FLuMoO₄ (P2₁/c) by HSE06 → calculated direct gap Eg^dir 5.53 eV, D_calc 6.19 g/cm^3, ΔE vs. competing phases 35 meV atom⁻¹
Ag₂CuPS₄ (I4̄) by HSE06 → calculated direct gap Eg^dir 2.48 eV
orthorhombic LaO₃Y (Pnma) by HSE06 → calculated direct gap Eg^dir 6.33 eV, calculated Eg^SOC 6.31 eV
CrHfO₇Ti (Pbcm) by r2SCAN+rVV10 → calculated direct gap Eg^dir 1.78 eV
Ni2Cr2Se5 (C2/m) by r2SCAN+rVV10 → calculated direct gap Eg^dir 0.26 eV
MnFeSe2I (I-42d) by r2SCAN+rVV10 → calculated direct gap Eg^dir 1.00 eV
GeO2 (Pnma) by HSE06 → calculated direct gap Eg^dir 4.20 eV, D_calc 6.02 g/cm^3, ΔE vs. competing phases 31 meV atom⁻¹ [observed: GeO2 (amorphous): density = 3.629 g/cm³; GeO2 (rutile, P42/mnm): band gap = 4.68 eV]
Hf3SiO8 (I-42m) by HSE06 → calculated direct gap Eg^dir 6.57 eV, calculated Eg^SOC 6.31 eV
Cs₃Sm₇Te₁₂ (Pmn2₁) by HSEsol (remark: 4f levels left out) → calculated direct gap Eg^dir 1.29 eV, calculated Eg^SOC 1.04 eV
Mg₃PSb (C2/m) by HSE06+D3 → calculated direct gap Eg^dir 1.92 eV, D_calc 3.17 g/cm^3
La₂NiSrTe₅ (Pmmm) by r2SCAN → calculated direct gap Eg^dir 0.73 eV
FeLiSe₂ (Cm) by HSE06 → calculated direct gap Eg^dir 1.77 eV
NaCaSb (Pnma) by HSE06 → calculated direct gap Eg^dir 1.78 eV
rutile FeO₂ by r2SCANh → calculated direct gap Eg^dir 2.15 eV, D_calc 4.89 g/cm^3
CuO₃V (R3c) by r2SCAN+U → calculated direct gap Eg^dir 1.07 eV
Ca2NbMoO6 (P21/c) by HSE06 → calculated direct gap Eg^dir 1.96 eV, D_calc 5.01 g/cm^3, ΔE vs. competing phases 11 meV atom⁻¹